Computed values

* CH$_{3}$N(CH$_{2}$)CHCHN(CH$_{2}$)CH$_{2}$ adsorbed at the Ni-terminated (100) face of δ-Ni$_{2}$Si, with axes b < a < c: r2SCAN+rVV10//rev-vdW-DF2 (remark: the same calculation in rev-vdW-DF2 missed its lab check) formation energy E$_{f}$ with respect to gaseous CH$_{4}$, NH$_{3}$ and H$_{2}$ 6.70 eV